Mg2MnNi3 in P63/mmc by PET-OMat-S (machine-learned potential) -> modulus of rigidity (Hill average) 60.62 GPa, Young's modulus E in the Hill approximation 147.2 GPa, C11 172.0 GPa, C12 31.40 GPa, C13 39.80 GPa, C33 209.8 GPa
Ag4CuIn (1 1 0) surface in P4/mmm, d_slab = 8.4 Å by hybrid DFT (HSE06) -> E_vac − EF 4.17 eV
La2Rh4InSn3 in P-4m2, point defect V_Rh⁰ (site 3 of 3), 30 atoms/cell by DFT (r2SCAN) -> near-Fermi-level density of states (DOS, window half-width ≈ 0.4 eV) 0.669 states/eV per atom
Ti6FeIn2 in P-62m, point defect W_Ti (13-fold site), 1 out of 18 by DFT (r2SCAN) -> near-Fermi-level density of states (DOS, window half-width ≈ 0.4 eV) 1.031 states/eV per atom
Ir2Co3Ag (11-20) surface in P3m1, d_slab = 5.3 Å by SevenNet-0 (machine-learned potential) -> γ_surf 2.15 J/m²
Ta2Ti3C5 (0 0 1) surface in Immm, d_slab = 7.7 Å by hybrid DFT (HSE06) (remark: doubtful: it includes the strain energy of another functional's geometry) -> γ_surf 3.71 J/m²
CuSnBi in F-43m by DFT (PBEsol) -> bulk elastic modulus 70 GPa
ordered Hf0.5Ti0.5Te in P-62m by PET-OMat-S (machine-learned potential) -> formation energy from the elements -0.64 eV/atom
In6Ga2P2As5Te in Cm, close pair by DFT (PBEsol) (remark: doubtful) -> pair interaction energy (negative = attractive) 0.307 eV
HfPdGe in P63mc, point defect Pd_Ge⁰, 36 atoms/cell by hybrid DFT (HSE06) -> near-Fermi-level density of states (DOS, window half-width ≈ 0.4 eV) 0.239 states/eV per atom
TiTa2Nb5C4 in P3m1, point defect Sc_Ti, 1 out of 4 by DFT (r2SCAN) -> near-Fermi-level density of states (DOS, window half-width ≈ 0.4 eV) 0.489 states/eV per atom
La2PdIn2 (0 0 1) surface in C2/m, d_slab = 11.3 Å by DFT (r2SCAN) -> avg. NN distance rNN 2.906 Å, vertical distance between the film's topmost and bottommost nuclei 9.244 Å, minimum interatomic distance 2.796 Å
V2Rh3 in Immm by optB88-vdW -> calculated band-gap energy 0.00 eV
ZrPdIn2 in P4/mmm, point defect Ga_In, 1 out of 16 by GAM -> near-Fermi-level density of states (DOS, window half-width ≈ 0.4 eV) 0.465 states/eV per atom
Nb2WMoSi8 in Cmm2, neutral H interstitial, 36-atom cell, from the pure elements by BEEF-vdW (remark: doubtful: it includes the strain energy of another functional's geometry) -> defect formation energy 0.72 eV
Au2InSn in R3m, (11-20) surface, 4.0 Å film by DFT (PBEsol) -> avg. NN distance rNN 2.724 Å, vertical distance between the film's topmost and bottommost nuclei 3.169 Å, minimum interatomic distance 2.700 Å